Simulation summary

r2SCAN meta-GGA run on KLuW2O8 (potassium lutetium double tungstate) (C2/c, No. 15) finished: energy of formation = -2.8 eV/atom
HSE06+SOC run on BiAuOS (C2/m, No. 12) finished: undoped Seebeck coefficient with scattering by density of states (300 K) = -88 μV/K, undoped Seebeck coefficient with scattering by density of states (600 K) = -83 μV/K, undoped Seebeck coefficient with scattering by density of states (900 K) = -79 μV/K